* ordered Ge<sub>0.125</sub>Si<sub>0.875</sub> (R3), indium-on-germanium substitution (In<sub>Ge</sub>), 1/4 substitution: DFT-PBEsol density of states within about 0.4 eV of the Fermi level 0.160 states/eV per atom
* fcc iridium: DFT-PBEsol density of states within about 0.4 eV of the Fermi level 0.866 states/eV per atom
* Ti<sub>2</sub>NbCo<sub>8</sub>Al (Pmm2), neutral niobium on the titanium site (Nb<sub>Ti</sub>) (next to 12 Co, 2 Nb and 2 Ti), supercell size: 24 atoms: DFT-PBEsol density of states within about 0.4 eV of the Fermi level 1.369 states/eV per atom, spin polarisation near the Fermi level -10.27 %, largest spin moment on one atom 0.297 μB
* L12 TaIr3 (Pm-3m), neutral C interstitial, 32-atom cell: DFT (LDA) density of states within about 0.4 eV of the Fermi level 0.400 states/eV per atom
* cubic perovskite BaMoO<sub>3</sub>: DFT-PBEsol density of states within about 0.4 eV of the Fermi level 0.388 states/eV per atom
* CoTiF<sub>6</sub> (Fm-3m), neutral vacancy on the fluorine sublattice (V<sub>F</sub>), supercell size: 32 atoms: optB88-vdW (remark: not the ground state) density of states within about 0.4 eV of the Fermi level 0.462 states/eV per atom, spin polarisation near the Fermi level -99.94 %, net spin moment of the cell 11 μB, largest spin moment on one atom 2.604 μB
* RuIrO4 (P-421m): BLYP density of states within about 0.4 eV of the Fermi level 0.529 states/eV per atom
* RuRhAl<sub>2</sub> (Pm): DFT-PBE (remark: doubtful) density of states within about 0.4 eV of the Fermi level 0.354 states/eV per atom
* Ti₂WNbO₈ (Pm): DFT-PBE density of states within about 0.4 eV of the Fermi level 0.457 states/eV per atom
* ordered Ge<sub>0.5</sub>Si<sub>2</sub>Sn<sub>0.5</sub>C<sub>2</sub> (P3m1), neutral germanium on the silicon site (Ge<sub>Si</sub>) (site 2 of 4), supercell size: 30 atoms: DFT (LDA) density of states within about 0.4 eV of the Fermi level 0.137 states/eV per atom
* InAg (P4/mmm): revPBE density of states within about 0.4 eV of the Fermi level 0.346 states/eV per atom
* ZrPt<sub>2</sub>Se<sub>6</sub> (P-3m1), arsenic-on-selenium substitution (As<sub>Se</sub>) (site 2 of 3), 1/24 substitution: GFN1-xTB (tight binding) density of states within about 0.4 eV of the Fermi level 0.592 states/eV per atom
* ZrPtSe<sub>2</sub>Te<sub>2</sub>, sheet: DFT-r2SCAN (remark: doubtful: the average over energy may be far from the value at the Fermi level itself, and can even change the other way) density of states within about 0.4 eV of the Fermi level 0.135 states/eV per atom
* Re<sub>7</sub>B<sub>3</sub> (P6<sub>3</sub>mc): RPBE density of states within about 0.4 eV of the Fermi level 0.514 states/eV per atom
* rock-salt scandium nitride (Fm-3m), hafnium-on-scandium substitution (Hf<sub>Sc</sub>), 1/16 substitution: DFT-PBE density of states within about 0.4 eV of the Fermi level 0.069 states/eV per atom
* ZrTiNb2B8 (Cmmm): revTPSS density of states within about 0.4 eV of the Fermi level 0.257 states/eV per atom